Calculated properties

compound & space group & method & remark & energy of mixing ΔE$_{mix}$ (reference states: MnFe$_3$ and MnCo$_3$, both in space group R-3m) [meV per atom] \\
\hline
Co$_3$Fe$_3$Mn$_2$ & R-3m & GGA-PBE & doubtful: it includes the strain energy of another functional's geometry & -49.57 \\